Computed values

compound & case & functional & remark & result \\
\hline
silicon substituted on the hafnium site at the 180° domain wall on (010) in ferroelectric Pca2_1 HfO2 & tetragonal pattern preserved, polar layers aligned, ε = +1% biaxial ⊥ polar axis, q = 0, site (0, 0, 0) in the non-polar parent cell, 53 Å² of wall per defect, O kept within its cation tetrahedron during wall motion & HSE06 on r²SCAN+rVV10 geometries & not checked against measurements & barrier to domain-wall motion in the defect-free reference, same wall area 0.318 eV \\
*CH2CH2NCH2 → *C2H4 + *CH2N on the Al-terminated (10-11) facet of Ni2Al3 & - & r²SCAN+rVV10//rev-vdW-DF2 & not checked against measurements & reaction energy relative to isolated adsorbed species, without coadsorbate interactions -0.89 eV \\
interfacial In dangling bond backed by two P and one O, with Cl added, in HfO2 on In-terminated InP(001) & depth 1.0 Å in InP from interface 2, between its lower cation-terminated (001) face and HfO2 & HSE06 & one site in one model; the passivant also bonds to other atoms & total spin magnetic moment (q = 0) 0.00 Bohr magnetons; shortest bond distance from the Cl atom, to a neighbouring In, charge state 0 2.857 Å; intrinsic atomic orbital charge, Cl atom, q = 0 -0.40 e \\
silylation channel of the gas-phase VCl4 + SiH2Cl2 reaction leading to V(SiHCl2)Cl3 + HCl & - & ωB97M-V//ωB97X-D3(BJ) & spin-contaminated & quantum tunnelling correction factor at 100 °C from the Eckart model for the highest transition state 1.3; quantum tunnelling correction factor at 200 °C from the Eckart model for the highest transition state 1.2; quantum tunnelling correction factor at 300 °C from the Eckart model for the highest transition state 1.1; quantum tunnelling correction factor at 400 °C from the Eckart model for the highest transition state 1.1 \\